First-principles data

Formula, Symmetry, System, Theory, Computed Eg [eV], observed
tetragonal ordered In0.2Al0.8Sb(100) surface, "I-4, no. 82", slab thickness = 14.8 Å, HSE06, 0.68, -
tetragonal intermetallic AuCu, "I41/amd, no. 141", -, HSEsol+SOC, 0.00, -
MgTe, R-3m, "sheet, 2 layers", r²SCAN+D4, 3.05, bulk MgTe (phase not stated): band gap 3.6 eV
hexagonal intermetallic CaHg2(11-20) surface, "P6/mmm, no. 191", slab thickness = 12.2 Å, HSEsol, 0.00, -